Computed values

HISS predicts that Cl on O's site in amorphous InGaZnO4 (cooled at 270 K/ps) (at an O site originally bonded to Ga at 1.83 Å, Zn at 2.02 Å, In at 2.14 Å, In at 2.21 Å) (remark: a learned potential made the glass; not checked against measurements; one site in one model; includes a lasting rearrangement of the glass) has a (+/−) level's depth below the conduction band minimum of -0.09 eV.
HISS predicts that N-doped amorphous In-Zn-O (one N_O, In:Zn = 2:1) (mean over sites) (remark: a learned potential made the glass; not checked against measurements, and a related check on crystals missed; a single hole may be bound too weakly) has a (+/0) level's depth below the conduction band minimum of 0.59 eV, a (0/−) level's depth below the conduction band minimum of 0.65 eV, a (+/0) level relative to the valence band maximum of 2.19 eV and a (0/−) level relative to the valence band maximum of 2.13 eV.
DFT-HSE06 gives interstitial oxygen in amorphous indium gallium zinc oxide (In:Ga:Zn = 1:3:2) (at a site where it rests at charge 0 as a peroxide ion, with O bonded to Ga at 1.88 Å, Zn at 2.08 Å, and O bonded to Ga at 1.84 Å) (remark: a learned potential made the glass; not checked against measurements, and a related check on crystals missed; a single hole may be bound too weakly; one site in one model) a (0/−) level's depth below the conduction band minimum of 1.08 eV, a (−/2−) level's depth below the conduction band minimum of 1.54 eV, a (0/−) level relative to the valence band maximum of 1.76 eV and a (−/2−) level relative to the valence band maximum of 1.29 eV.
DFT-HSE06 predicts that N-doped amorphous In-Ga-O (one N_O, In:Ga = 2:1) (at an O site originally bonded to Ga at 1.81 Å, In at 2.14 Å, In at 2.28 Å) (remark: a learned potential made the glass; not checked against measurements, and a related check on crystals missed; the RPA puts such levels lower in energy; one site in one model) has a (+/−) level's depth below the conduction band minimum of 0.65 eV.
DFT-r2SCAN gives an interstitial O2 molecule in amorphous In-Ga-Zn oxide (In:Ga:Zn = 3:1:2) (at a site beside a void where it rests at charge 0 as a triplet O2 molecule, with O bonded to no metal, and O bonded to no metal) (remark: a learned potential made the glass; not checked against measurements, and a related check on crystals missed; one site in one model; includes a lasting rearrangement of the glass; in a larger cell the conduction band may take its electrons) a (−/2−) level's depth below the conduction band minimum of 0.02 eV.
DFT-HSE06 gives a single N-for-O substitution in an amorphous oxide with cation composition In:Ga:Zn = 2:1:1 (at an O site originally bonded to Zn at 1.92 Å, Zn at 2.02 Å, In at 2.09 Å, In at 2.15 Å) (remark: a learned potential made the glass; not checked against measurements, and a related check on crystals missed; the RPA puts such levels lower in energy; one site in one model) a (+/−) level's depth below the conduction band minimum of 0.85 eV.
DFT-r2SCAN predicts that interstitial O in amorphous In-Zn-O with an In/Zn atomic ratio of 1/2 (at a site where it rests at charge 0 as a peroxide ion, with O bonded to Zn at 2.04 Å, Zn at 2.05 Å, Zn at 2.11 Å, and O bonded to Zn at 2.01 Å, Zn at 2.02 Å) (remark: a learned potential made the glass; not checked against measurements, and a related check on crystals missed; a single hole may be bound too weakly; one site in one model; in a larger cell the conduction band may take its electrons) has a (−/2−) level's depth below the conduction band minimum of 0.27 eV and a (−/2−) level relative to the valence band maximum of 0.63 eV.
DFT-HSE06 predicts that F-doped amorphous Ga-Zn-O (one F_O, Ga:Zn = 5:1) (at an O site originally bonded to Ga at 1.79 Å, Ga at 1.88 Å, Ga at 1.91 Å) (remark: a learned potential made the glass; not checked against measurements; one site in one model) has a (+/−) level's depth below the conduction band minimum of 0.68 eV.